Calculated properties

Within rev-vdW-DF2, the band of the symmetric Si-Cl stretch of Cl bonded to Si (one mode per cell) at the reacting site after the step O-SiMe3* + Si2Cl6 → O-Si(SiCl3)Cl2* + SiMe3Cl (earlier: SiMe3(NMe2) binds at O-H and loses NMe2 as HNMe2; SiCl3 = trichlorosilyl) on α-cristobalite SiO2(101) with 4.9 single silanols per nm² (1.6 nm² cell) (remark: not checked against measurements; the product may have lower forms; less sure, as it couples to atoms that were held) is found to have an absolute IR intensity A per cell (E-field perpendicular to the surface) of 0.6 km/mol.